Simulation summary

MgSc3GeN5 in P1 by r2SCAN → crystal density 4.36 g/cc, energy relative to competing phases 61 meV per atom, crystal binding energy relative to isolated atoms 5.70 eV per atom, density of states at the Fermi level 0.04 per eV per atom